First-principles data

Ca2SbN3 (No. 12) by HSE06 → calculated E_g^dir 2.32 eV
SrMgSbAs (No. 44) by r²SCAN+rVV10 → cell volume per atom 27.0 Å3/atom
KInS2 (No. 122) by r2SCAN → calculated energy gap 2.43 eV
Lu4MgNi (F-43m) by r2SCAN → cell volume per atom 24.3 Å3/atom